DFT results

DD-PBE0 on HSE06 geometries predicts that a pair made of a hydrogen interstitial defect and an arsenic-on-gallium antisite (H_i–As_Ga) in gallium arsenide (charge state 0, total spin 1/2, approximate point group C3v) (remark: this charge is never the stable one) has a net spin magnetization summed over all As sites of 0.84 electrons, a net spin magnetization summed over all Ga sites of 0.15 electrons and a net spin magnetization summed over all H sites of 0.01 electrons.